DFT results

Formula; Case; Theory; Remark; Initial-state gallium 1s core-electron binding energy minus its mean value in the film without defects [eV]; Initial-state ΔBE(Ga 1s) vs. the same atom without the defect [eV]
non-crystalline InGaZnO4; "Ga atom (bonded to 5 O; 3.75 Å from the defect) at an O vacancy (charge +2; the missing O was bonded to 1 In, 1 Ga and 1 Zn; nearest metals In at 1.7 Å, Zn at 2.1 Å, Zn at 3.0 Å, Ga at 3.1 Å and Ga at 3.4 Å)"; r2SCAN; "not checked against measurements; a learned potential made the glass; includes a lasting rearrangement of the glass; without the cell's charged background, about 0.2 eV higher per unit of positive charge; with the core hole its sign may differ"; 0.31; -0.17